Computed values

Crystal  System  Method  Remark  Lowest-energy removal cost among the sites examined, any ligands taken off the surface [eV]
diamond(100)-(2×1), with one H on each dimer atom, after adsorbing 1.0 HCl per nm²  removal of one surface atom as CH2(g), 1.01 nm² cell  RPBE//r²SCAN+rVV10  not checked against measurements; a rebuilt layer, which a real surface needn't reach; an upper bound  5.05
rearranged form of fluorinated monoclinic HfO2(-111), with F, after adsorbing 1.5 HF per nm²  removal of one surface atom as HfF4(g), 1.31 nm² cell  rev-vdW-DF2//r²SCAN+rVV10  not checked against measurements; a rebuilt layer, which a real surface needn't reach; an upper bound  2.23
initially bare α-Al2O3(1-102), after replacing 4.1 O per nm² by 2 Br each  removal of one surface atom as AlBr3(g), 1.22 nm² cell  r²SCAN+rVV10  not checked against measurements; a rebuilt layer, which a real surface needn't reach; an upper bound  3.29
S/ZrN(100) with 1.2 S atoms nm⁻² adsorbed on the originally clean surface  removal of one surface atom as Zr(g), surface unit cell of 0.84 nm²  rev-vdW-DF2//r²SCAN+rVV10  not checked against measurements; an upper bound  9.74
initially adsorbate-free 4H-SiC(11-20) bearing 11.2 adsorbed HF per nm²  removal of one surface atom as SiF4(g), surface unit cell of 1.07 nm²  r²SCAN+rVV10  not checked against measurements; a rebuilt layer, which a real surface needn't reach; an upper bound  2.98
F adsorbed on clean Ir(100), coverage 10.2 nm⁻²  removal of one surface atom as Ir(g), surface unit cell of 1.18 nm²  rev-vdW-DF2//r²SCAN+rVV10  not checked against measurements; an upper bound  7.64
Br-covered (3.8 per nm²) rearranged C54-TiSi2(001), starting from the bare surface  removal of one surface atom as TiBr(g), surface unit cell of 1.57 nm²  rev-vdW-DF2//r²SCAN+rVV10  not checked against measurements; a rebuilt layer, which a real surface needn't reach; an upper bound  6.31
Si(110) with top-site H termination (one H per top Si atom) and 0.8 I per nm² substituted for H  removal of one surface atom as SiI(g), surface unit cell of 1.25 nm²  RPBE//r²SCAN+rVV10  not checked against measurements; an upper bound  4.42
Cl/GaN(10-10) with 4.1 Cl atoms nm⁻² adsorbed on the originally clean surface  removal of one surface atom as GaCl3(g), surface unit cell of 0.99 nm²  RPBE//r²SCAN+rVV10  not checked against measurements; an upper bound  3.85
initially bare InP(110), after adsorbing 4.1 O per nm²  removal of one surface atom as InO(g), 1.47 nm² cell  HSE06//r²SCAN+rVV10  not checked against measurements; a rebuilt layer, which a real surface needn't reach; an upper bound  5.67
Cl/In0.5Ga0.5As(110) with 5.5 Cl atoms nm⁻² adsorbed on the originally clean surface  removal of one surface atom as GaCl3(g), surface unit cell of 1.46 nm²  rev-vdW-DF2//r²SCAN+rVV10  not checked against measurements; a rebuilt layer, which a real surface needn't reach; an upper bound; the alloy is an ordered stand-in  2.20
H/β-Si3N4(10-10) (4.5 adatoms per nm² on the initially bare surface)  removal of one surface atom as NH3(g), surface unit cell of 1.32 nm²  RPBE//r²SCAN+rVV10  not checked against measurements; a rebuilt layer, which a real surface needn't reach; an upper bound  4.09